Formula, Space group, Case, Method, Remark, Result
GdLi, Pm-3m, "(110) surface, 5.2 Å film", DFT-PBEsol, doubtful, DOS near E_F (about ±0.2 eV) 1.788 states/eV per atom; DOS spin polarization near E_F -28.31 %
ThPt2Si2, P4/nmm, "(100) surface, 4.3 Å film", DFT (LDA), -, DOS near E_F (about ±0.2 eV) 0.741 states/eV per atom